crystal  case  functional  remark  Gibbs energy of reaction at 100 °C and 1 bar [kJ/mol]  Gibbs energy of reaction at 200 °C and 1 bar [kJ/mol]  Gibbs energy of reaction at 300 °C and 1 bar [kJ/mol]  Gibbs energy of reaction at 400 °C and 1 bar [kJ/mol]
gas-phase reaction HfI4 + SiCl(OSiH3)3 → HfClI3 + SiI(OSiH3)3  second reactant: a molecular model of a chloride; surface modeled: silica  ωB97M-V//ωB97X-D3(BJ)  not checked against measurements  0.1  -1.7  -3.5  -5.5